monoclinic Sr2RuSnO6 (strontium ruthenium tin oxide) (space group C2/m, monoclinic), +2% biaxial strain in the (100) plane, other dimensions held
functional: DFT (LDA)
mean density of states in a window of roughly ±0.2 eV centred on E_F: 0.500 states/eV per atom
spin polarization P close to the Fermi level: -97.18 %
highest spin moment of any atom: 1.327 μ_B

GeSi3O8 (space group C2/m), +1% biaxial strain in the (100) plane
functional: WC
m_e*: 0.44 m_e

SnSeTe, nanosheet
functional: DFT-PBE
E_f: -0.19 eV/atom

rhombohedral PbZnTe2 (lead zinc telluride) (space group R-3m, rhombohedral)
functional: DFT-PBE
average volume per atom: 29.3 A^3/atom

InGaAlAs3 (space group P3m1)
functional: DFT-r2SCAN
minimum optical phonon frequency ω_min at the Γ point (imaginary modes negative): 49.31 cm^-1

trigonal LaScO3 (lanthanum scandium oxide) (space group P3m1, trigonal)
functional: SevenNet-l3i5 (machine-learned potential)
C11: 162.5 GPa
C12: 129.5 GPa
C13: 56.53 GPa
C33: 100.4 GPa
C44: 48.14 GPa

tetragonal La2ScTiO6 (lanthanum scandium titanium oxide) (space group P4/mmm, tetragonal)
functional: DFT-PBE
E_f: -3.26 eV/atom

trigonal PbTi2SiO8 (space group P3m1, trigonal), at 4 GPa
functional: rVV10
remark: doubtful
orientationally averaged effective hole mass (harmonic average): 4.961 m_e

monoclinic LiBiV2O7 (lithium bismuth vanadium oxide) (space group C2, monoclinic), -0.8% uniaxial strain along [001]
functional: DFT-PBEsol
orientationally averaged effective hole mass (harmonic average): 1.388 m_e
strain energy per atom: 0.257 meV per atom
σ_uniaxial (tensile > 0): -0.646 GPa

HfZrTe2Se2, sheet
functional: DFT-PBE
vacuum work function: 4.84 eV

AlB2-type TiB2
functional: optB88-vdW
mean density of states in a window of roughly ±0.2 eV centred on E_F: 0.145 states/eV per atom

MgSnO3 (space group R3c), -3% uniaxial strain along [0001]
functional: DFT-PBE
average volume per atom: 11.6 A^3/atom